La₅Ga₃ (#193) | r²SCAN+rVV10 (remark: doubtful: it includes the strain energy of another functional's geometry) | energy of formation -0.50 eV per atom
LiCe2RuO6 (C2/m) | DFT-r2SCAN | net moment 0.10 μB per atom